We ran ωB97M-V//r2SCAN+rVV10 on ClF3 adsorbed on bare GaAs(110) (coverage 0.74 per nm², reacted: split into Cl (on As), F (on As) and 2 × F (on Ga), 3 Cl-F bonds opened) (remark: the same calculation in r2SCAN+rVV10 missed its lab check) and found that its reactive adsorption energy from the gas (negative if exothermic) is -9.01 eV.
We ran RPBE-D3//r2SCAN+rVV10 on ZrCl4 on GaN(10-10) (F on every top Ga, H on every top N, one each) (coverage 1.01 per nm², reacted: ZrFCl4 (with F from the surface, on F and Ga)) (remark: not checked against measurements; other products may be lower) and found that its reactive adsorption energy from the gas (negative if exothermic) is -1.34 eV.
We ran RPBE-D3//r2SCAN+rVV10 on GaMe3 adsorbed on fluorinated α-Al2O3(0001), with 5.1 terminal F and 5.1 bridging F per nm² (coverage 0.73 per nm², reacted: split into GaC2H6 (on F) and CH3 (on Al), 1 Ga-C bond opened) (remark: not checked against measurements; other products may be lower) and found that its reactive adsorption energy from the gas (negative if exothermic) is -1.47 eV.
When NO adsorbed on Cl-terminated Si(111), with one Cl on each top Si atom (coverage 0.87 per nm², reacted: its N on 2 Si, its O on 1 Si, inserted into a surface bond, and in the surface 1 Si-Si bond opened) is calculated with RPBE-D3//r2SCAN+rVV10 (remark: not checked against measurements; other products may be lower), the reactive adsorption energy from the gas (negative if exothermic) is 0.49 eV.
We ran RPBE-D3//r2SCAN+rVV10 on B2H6 on wurtzite ZnO(0001) hydroxylated with 5.6 bridging OH per square nanometre (coverage 0.92 per nm², reacted: 1 of its B on 1 O, 1 of its H on 1 Zn, rearranged, and in the adsorbate 1 B-H bond opened, and in the surface 4 Zn-O bonds opened) (remark: not checked against measurements; the slab has an unscreened polarization field; other products may be lower) and found that its reactive adsorption energy from the gas (negative if exothermic) is -1.63 eV.